Crystal & System & Functional & Distance between the Mo-N neighbours that the load stretches most (at 0% strain) [Å] & Radius of the largest empty sphere between nuclei at 0% strain [Å] \\
\hline
interstitial N at the Σ5 (310)[001] symmetric tilt grain boundary in bcc Mo & one N atom per 0.31 nm² of boundary, pulled along its normal at 0 K with the lateral lattice held, 52-site bicrystal 5.2 Å across at its narrowest with boundaries 13 Å apart, strain counted from the clean bicrystal's length & r2SCAN & 2.26 & 2.1 \\